DFT results

1. amorphous LaAlO3 network, 105-atom supercells, 5 samples: PBE0-D3(BJ) on r²SCAN+rVV10 geometries (remark: a learned potential made the glass) theoretical median band gap Eg at Γ (band tails included) 6.00 eV